{"formula": "(0001) Ni3Au2In2 surface", "sg": "R-3m, No. 166", "case": "6.7 Å thin film", "xc": "rMS-RPBEl", "work function Φ [eV]": 4.5}